According to DFT-r2SCAN, a neutral Mn-on-Cu antisite in CuMnSeTe (Cm) (32-atom cell) has a density of states within about 0.4 eV of the Fermi level of 0.463 states/eV per atom, a spin polarisation near the Fermi level of 3.59 %, a net spin moment of the cell of 4.137 μB and a largest spin moment on one atom of 4.301 μB.